Crystal & Space group & Method & Remark & Mixing enthalpy with respect to Cmmm Fe$_2$NiB$_2$ and Cmmm Fe$_2$CoB$_2$ [meV per atom] \\
\hline
Fe$_4$CoNiB$_4$ & C2/m, No. 12 & PBEsol & doubtful: the cell and its end members may not have kept one structure & 2.174 \\